Computed values

With HSE06-D3(BJ)//r²SCAN+rVV10 with a CCSD(T) cluster correction, we obtain for the reaction O-Ge(OMe)3* + H2O → O-Ge(OH)(OMe)2* + MeOH (co-reactant's ligand exchange; following O-H* + Ge(OMe)4 → O-Ge(OMe)3* + MeOH; the grafted Ge is bonded to one O of the surface) on (101)-oriented alpha-cristobalite SiO2 with a silanol number of 4.9 OH/nm2 (all single silanols) (1.63 nm² cell) (remark: not checked against measurements) an energy change on reactant adsorption (adsorbed minus separated) of -0.75 eV, an energy of the separated products relative to the separated reactants of 0.19 eV, a ΔE (separated reactants → adsorbed products, before desorption) of -0.57 eV and an energy change on desorption of the product molecule (adsorbed → gas) of 0.75 eV.